Calculated properties

formula & case & functional & remark & defect level (+1/0) above E$_{V}$ of silicon [eV] \\
\hline
silicon vacancy near the interface of HfO$_{2}$/SiO$_{2}$ on the (001) surface of Si & site coordinated to 4 Si in the Si layer, 7.2 Å below its upper (001) interface with SiO$_{2}$ (interface 1) & TASK & one site in one model; a nearby site is lower; a lower state of another sort isn't counted; the same calculation in HSE06 missed its lab check & 0.02 \\